First-principles data

1. ferroelectric orthorhombic HfO$_2$, Ta replacing Hf neighboring Sc replacing Hf, charge -1, spin 1/2, about C1 symmetry, nucleus: Hf with 7 O at 2.01 to 2.25 Å, 3.9 Å from the atom with the most spin: DFT-HSE06 (remark: the electron may be partly the host's own) ∫(ρ↑ − ρ↓) dV over the atom's Voronoi cell 0.006 electrons, N$_d$↑ − N$_d$↓ in the atom's PAW sphere 0.005 electrons
2. polar orthorhombic (Pca21) Hf0.25Zr0.75O2 with Mg on 6.25% of the cation sites and compensating vacancies on 3.12% of the O sites, stress-free, one quasi-random Zr23Hf7Mg2O62 cell, uniform polarization reversal through the tetragonal structure: r2SCAN+rVV10 (remark: not checked against measurements) polarisation switching barrier 23.5 meV per formula unit, ΔE between final and initial polarization states, E$_{final}$ − E$_{initial}$, with dopants kept on their original sites 5.9 meV per formula unit, P$_s$ = ΔP/2 along the c axis 45.1 μC/cm2
3. a Ge dangling bond (backed by two Ge and one Si) near the interface of SiO2 on relaxed Si0.25Ge0.75(001), 0.5 Å into the Si0.25Ge0.75 from interface 2, total charge 0, reaction: Ge-H + H2O → Ge-OH + H2: HISS (remark: one path at one site in one model; not checked against measurements) activation energy of the forward reaction 2.20 eV
4. rhombohedral Bi2Se3 (R-3m), Na on Bi's site, in the growth that favours it most, with chemical potentials relative to the elements of -2.33 eV for Na and -1.09 eV for Bi: r2SCAN+rVV10 with HSE06 band edges (remark: not checked against measurements) formation energy in the +2 charge state with the Fermi level at the valence band maximum 1.85 eV, formation energy in the -2 charge state with the Fermi level at the valence band maximum 1.37 eV, energy of defect formation with the Fermi level at the gap centre 0.56 eV